Calculated properties

DFT-HSE06 predicts that α-NiMoO4 (C2/m) (ε_biax = +0.8% in the (100) plane) has a volume of 12.3 Å³/atom.

DFT-r2SCAN gives CaScSb2 (I4/mmm) (ε_biax = +2.4% in the (001) plane) a volume of 29.6 Å³/atom.

DFT-PBEsol predicts that BaZrPbO5 (C2/c) has a volume of 16.5 Å³/atom.

MACE-MPA-0 (machine-learned potential) gives Ba3Cu4Sb4 (C2/m) (at a pressure of 2 GPa) a volume of 26.1 Å³/atom.

DFT-PBEsol predicts that Ti2Co3Ga (R-3m) has a volume of 12.5 Å³/atom.

optB88-vdW predicts that ordered AlAs0.25Sb0.75 (I-42m) has a volume of 28.3 Å³/atom.

DFT-r2SCAN gives Ta11W (Cmmm) a volume of 17.9 Å³/atom.

PET-OMat-S (machine-learned potential) predicts that Ce2CN2O2 (P-3m1) has a volume of 15.9 Å³/atom.

r²SCAN+rVV10 predicts that Rh3Te4 (R-3m) has a volume of 22.8 Å³/atom.

PET-OMat-S+D3(BJ) (machine-learned potential) gives ordered In0.8Ga0.2N (I-4) (ε_biax = +1.2% in the (001) plane) a volume of 14.9 Å³/atom.

rVV10 predicts that C6H8I4Hg2N2 (P-1) has a volume of 17.5 Å³/atom.

DFT-PBEsol predicts that LaScOS2 (P4/nmm) has a volume of 19.6 Å³/atom.